Formula	Symmetry	Functional	Debye temperature (elastic) [K]
Rb2SSe2	Cmc21	PET-OMat-S (machine-learned potential)	133.3
Al3N2As	Cmc21	PBEsol	615.4
Mg4In2AsPN8	Pm	r²SCAN	598.1
Hg5Se2Te3	Imm2	Stillinger-Weber (force field)	147.7
PtPd2Cu	Cmcm	PBEsol	290.3
Ca3Ag3As2P	P-62m	PBEsol	336.1
CuSn4	Ccce	PET-OMAD-S (machine-learned potential)	143.1
Sc2InS	R3m	PBEsol	378.5
Sr2AlGeAs	P21/m	MACE-MPA-0 (machine-learned potential)	216.4
Nb2Au	Fmmm	HSE12	220.9
Cd3Zn3S2Te4	Pm	PET-OMAD-S (machine-learned potential)	201.6
La2PtSi	P21/m	PET-OMAD-S (machine-learned potential)	160.1
Ga5NP4	Imm2	GFN1-xTB (tight binding)	384.6
YScAsTe	R3m	PBEsol	332.9
Ca4O3F2	C2/m	PBEsol	510.9
Hg4S2SeTe	Amm2	PET-OMat-S (machine-learned potential)	144.6